{"compound": "ordered Mg0.8Zn0.2O", "space_group": "I4/mmm", "system": "(110) face, 6.3 Å thick layer", "method": "DFT (PBEsol)", "E_vac − E_VBM [eV]": 4.86}
{"compound": "YSc4N5", "space_group": "C2/m", "system": "(100) face, 14.1 Å thick layer", "method": "HSE06 hybrid DFT", "E_vac − E_VBM [eV]": 4.28}
{"compound": "Li5AlO4", "space_group": "Pmmn", "system": "(010) surface, 6.4 Å film", "method": "r2SCAN meta-GGA", "E_vac − E_VBM [eV]": 5.00}
{"compound": "TiSnS4", "space_group": "C2/m", "system": "sheet, 2 layers thick", "method": "r2SCAN meta-GGA", "E_vac − E_VBM [eV]": 6.67}
{"compound": "HfSeS", "space_group": "P3m1", "system": "sheet, 1 layer", "method": "PBE+D3(BJ)", "E_vac − E_VBM [eV]": 5.73}
{"compound": "Bi2Sb4Te9", "space_group": "C2/m", "system": "sheet, thickness 1 layer", "method": "PBEsol+D3", "E_vac − E_VBM [eV]": 4.91}
{"compound": "clinopyroxene MgGeO3", "space_group": "C2/c", "system": "(001) surface, 10.2 Å film", "method": "DFT (PBEsol)", "E_vac − E_VBM [eV]": 6.35}
{"compound": "Sn3Se2Te", "space_group": "Immm", "system": "(100) surface, 8.7 Å film", "method": "DFT (PBEsol)", "E_vac − E_VBM [eV]": 4.31}